cubic CsSrH3 (Pm-3m) by r²SCAN => volume 23 Å³ per atom